DFT results

We ran hybrid DFT (HSE06) on BiCa2F in P2_1/c and found that its a is 9.049 angstrom, its unit-cell edge length b is 6.697 angstrom, its c lattice constant is 7.159 angstrom, its theoretical density is 4.819 g/cm^3, its mean nearest-neighbour distance is 2.521 angstrom and its β (conventional cell) is 101.8 degrees.
When selenium on the indium site (Se_In) in rock-salt InN (substituted fraction x = 1/16) is calculated with DFT (r2SCAN), the a is 4.692 angstrom, the ⟨d⟩ from the doped site to its 6 NNs is 2.319 angstrom and the atomic volume change ΔΩ/Ω0 is 2.386 %.